Calculated properties

Pu2O3 (Ia-3) was studied in r2SCAN, where its formation energy relative to the convex hull equals 0.0 meV per atom, its cohesive energy Ec equals 6.44 eV/atom, its density ρ equals 10.71 g/cc and its energy of formation including the spin-orbit interaction equals -3.409 eV/atom. In the lab, it shows a density of 10.2 g/cm³ (cubic, theoretical (fully dense)). In the lab, Pu2O3 (hexagonal, P-3m1) shows a formation enthalpy of -408.7 kcal/mol (derived from high-temperature data corrected to 298 K, emf oxygen potentials). AlPaGeO6 (P-31c) was studied in r2SCAN, where its calculated Eg^dir (with SOC) equals 3.01 eV. Within r2SCAN+U, rhombohedral BaSr₇CoFe₇O₂₄ (R3m) is found to have a DOS at the Fermi level of 0.12 per eV per atom. CsCdInTe3 (C2/c) was studied in r2SCAN+rVV10, where its Bader partial charge averaged over Cs sites equals 0.80 e, its Bader partial charge averaged over Cd sites equals 0.59 e, its Bader partial charge averaged over In sites equals 0.84 e and its Bader partial charge averaged over Te sites equals -0.74 e. Mg8Sn2Bi (C2/m) was studied in r2SCAN, where its 46 component of the elastic stiffness tensor in Voigt notation equals -0.7 GPa. RbSb4F13 (I4/m) was studied in r2SCAN+rVV10, where its calculated band gap Eg equals 5.18 eV. triclinic C₁₀H₉IO₂S (P-1) was studied in r2SCAN+rVV10, where its formation energy relative to the convex hull equals 242 meV per atom, its cohesive energy Ec equals 4.82 eV/atom, its density ρ equals 2.07 g/cc and its energy of formation including the spin-orbit interaction equals -0.112 eV/atom. Within r2SCAN, TaNb2Rh5 (Pbam) is found to have a real part of the dielectric function at 633 nm of 2.2 and an absorptive part ε2 of the complex permittivity for 633 nm light of 31. monoclinic C₁₂H₈CuI₂N₂O₄ (P2₁/c) was studied in r2SCAN+rVV10, where its bulk modulus K equals 20 GPa. Within r2SCAN, cubic V₂W (Fd-3m) is found to have a shear modulus of 101 GPa, a Young's modulus of 267 GPa, a Poisson's coefficient ν of 0.32, a density ρ of 11.3 g/cc, a K of 249 GPa and a universal anisotropy of 0.01. Within r2SCAN shifted to the HSE06 gap, samsonite (Ag₄MnSb₂S₆) is found to have a calculated absorption onset relative to the band gap of 0.18 eV, a direct-transition absorption onset at α = 10 × 10⁴ cm⁻¹ of 2.74 eV, a direct optical absorption coefficient α at λ = 589 nm of 0.00 per μm and a maximum theoretical PV efficiency for a 0.5-micrometer-thick absorber (direct absorption only) of 15.5 %. monoclinic Hg₂P₃Cl (C2/c) was studied in r2SCAN, where its energy spacing of the two uppermost valence bands equals 0.19 eV. Within r2SCAN, orthorhombic Ti₂GeO₆ (Ibam) is found to have an energy spacing of the two uppermost valence bands of 0.00 eV. Within r2SCAN, LaTi2Pt2 (I4/mmm) is found to have a DOS at the Fermi level of 0.81 per eV per atom. Within r2SCAN+rVV10, hexagonal RaCdOSe (P6₃mc) is found to have an effective mass of electrons of 0.20 m0. Ba2CuMgCr2F14 (C2/c) was studied in r2SCAN+U, where its minimum Cr–F interatomic distance equals 1.89 Å, its minimum Cu–F interatomic distance equals 1.90 Å, its minimum Mg–F interatomic distance equals 2.06 Å and its minimum Ba–F interatomic distance equals 2.64 Å. Within r2SCAN+rVV10, trigonal W₃MoSe₄S₄ (P3m1) is found to have a cell volume per atom of 19.3 A^3/atom. Within r2SCAN, rhombohedral CrSbS₂ (R-3m) is found to have a ΔHf of -0.68 eV/atom. monoclinic TlBeGaCl₄ (P2₁/m) was studied in HSE06, where its calculated Eg^dir equals 3.99 eV, its calculated E_gap with SO coupling equals 3.83 eV and its calculated Eg^dir (with SOC) equals 3.91 eV. Within r2SCAN+rVV10, rhombohedral KMg₄As₃ (R-3m) is found to have an avg. Bader vol. (K) of 21.9 Å^3, an avg. Bader vol. (Mg) of 7.3 Å^3 and an avg. Bader vol. (As) of 49.1 Å^3. monoclinic CsTlHgS₂ (P2/c) was studied in r2SCAN+rVV10, where its minimum Hg–S interatomic distance equals 2.37 Å, its minimum Tl–S interatomic distance equals 2.83 Å and its minimum Cs–S interatomic distance equals 3.50 Å. Within r2SCAN+rVV10, Ba3Ta2S7 (Cmmm) is found to have a free-carrier plasma energy without interband screening of 3.20 eV, a minimum principal-axis bare plasma energy ħω_p,min of 1.38 eV, an energy of the lowest plasmon mode of 1.39 eV, a width of the transparent region above the plasmon frequency of 0.47 eV, a solar absorptance of an opaque sample of 64 % and a daylight transmission at 10 nm thickness of 66 %. Within r2SCAN, rhombohedral PtB (R-3m) is found to have an Im ε_inter at ħω = 3 eV of 11 and an Im ε_inter at ħω = 5 eV of 12. trigonal Cs₃RbCr₂Br₉ (P-3m1) was studied in r2SCAN+U+rVV10, where its magnetization M equals 0.47 Bohr magnetons per atom.